First-principles data

SrBiO2I (Cmcm), +0.5% biaxial strain in the (010) plane; DFT-PBEsol; strain-induced change in total energy: 0.337 meV/atom; mean in-plane normal stress in the tension-positive convention: 0.567 GPa
T′-CuLa$_{2}$O$_{4}$, +2.4% uniaxial strain along [110]; DFT-PBEsol; strain-induced change in total energy: 6.007 meV/atom
CRuZr (P$\bar{6}$2m), +1.2% biaxial strain in the (11-20) plane; PET-OMat-S (machine-learned potential); strain-induced change in total energy: 4.843 meV/atom; mean in-plane normal stress in the tension-positive convention: 5.078 GPa
MoS$_{3}$SeW (P3m1), +0.8% biaxial strain in the (0001) plane; PBE+D3(BJ); strain-induced change in total energy: 1.796 meV/atom; mean in-plane normal stress in the tension-positive convention: 2.138 GPa
K3AgCr2O8 (P-3m1), +3.38% shear strain between [0001] and [1-100]; PET-MAD-S 1.6 (machine-learned potential); strain-induced change in total energy: 0.651 meV/atom; shear stress τ: 0.369 GPa
AlInN$_{4}$Sc$_{2}$ (P2/m), -1% biaxial strain in the (001) plane; DFT (LDA); strain-induced change in total energy: 3.632 meV/atom; mean in-plane normal stress in the tension-positive convention: -5.301 GPa
AlInO$_{6}$Zn$_{3}$ (R3m), -3.6% uniaxial strain along [1-100]; PET-OMat-S (machine-learned potential); strain-induced change in total energy: 7.000 meV/atom; σ$_{uniaxial}$ (tensile > 0): -5.077 GPa
S$_{3}$Sb$_{4}$Te$_{3}$ (C2/m), +2% biaxial strain in the (001) plane, other dimensions held; PBE+D3(BJ); strain-induced change in total energy: 5.307 meV/atom; mean in-plane normal stress in the tension-positive convention: 1.435 GPa
Co$_{3}$Pd (P$\bar{3}$m1), +3% uniaxial strain along [0001], other dimensions held; PET-OMat-S (machine-learned potential); strain-induced change in total energy: 9.887 meV/atom; σ$_{uniaxial}$ (tensile > 0): 8.389 GPa
AgCoCu$_{2}$ (C2/m), +3% biaxial strain in the (001) plane, other dimensions held; MACE-MPA-0 (machine-learned potential); strain-induced change in total energy: 20.18 meV/atom; mean in-plane normal stress in the tension-positive convention: 7.379 GPa
InS, free-standing 2D crystal, +2.4% biaxial strain in its plane; revTPSS; strain-induced change in total energy: 6.169 meV/atom; mean in-plane stress (σ$_{xx}$ + σ$_{yy}$)/2 (negative in compression): 1.649 N/m
MgZn4O5 (R-3m), +2.25% shear strain between [0001] and [11-20]; SevenNet-l3i5 (machine-learned potential); strain-induced change in total energy: 0.860 meV/atom; shear stress τ: 1.216 GPa